Nb7W (space group I4/mmm) | r2SCAN meta-GGA | states at Fermi level with spin-orbit coupling: 1.22 per eV per atom | cohesive energy with spin-orbit coupling: 6.51 eV/atom